| crystal | symmetry | system | method | result |
|---|---|---|---|---|
| orthorhombic SrCaZnSb2 (strontium calcium zinc antimonide) | Cmc21, No. 36 | - | r2SCAN+rVV10 and r2SCAN | electron Fröhlich coupling constant 0.616; electron polaron binding energy 12 meV; electron polaron effective mass 0.32 m_e; valence-band Fröhlich constant 0.640; binding energy of the hole polaron 13 meV; hole-polaron mass m_pol 0.39 m_e |
| DyCoSn2 | P-1 | - | r2SCAN meta-GGA | max. phonon frequency 261 cm⁻¹; centroid of the phonon DOS 128 cm⁻¹; Debye temp. (from avg. phonon frequency) 245 K; largest phonon band gap 29 cm⁻¹; vibrational energy at 0 K 23.8 meV/atom; specific heat at constant volume at 298 K 0.209 J/g·K |
| Fe3TiO6 | P1 | - | r2SCAN+U | rms atomic displacement of iron per Cartesian direction at 0 K 0.040 angstrom; rms atomic displacement of titanium per Cartesian direction at 0 K 0.039 angstrom; rms atomic displacement of oxygen per Cartesian direction at 0 K 0.054 angstrom |
| tetragonal Nb3B2 (niobium boride) | P4/mbm, No. 127 | at 600 K | r2SCAN meta-GGA | phonon frequency below which 50% of the heat is carried 168 cm⁻¹; phonon frequency below which 90% of the heat is carried 210 cm⁻¹ |